orthorhombic SrNi5Sb2 in #71 was studied in DFT (r2SCAN), where its field gradient Vzz (Sr) equals 4.35 ×10²¹ V/m², its field gradient's asymmetry (Sr) equals 0.40, its quadrupole coupling size (Sr) equals 32.0 MHz, its highest NQR line (Sr) equals 5.27 MHz, its field gradient Vzz (Sb) equals -9.79 ×10²¹ V/m² and its field gradient's asymmetry (Sb) equals 0.73.
Fe6RhPt in P4/mmm was studied in DFT (r2SCAN), where its field gradient Vzz (Rh) equals 2.50 ×10²¹ V/m² and its field gradient's asymmetry (Rh) equals 0.00.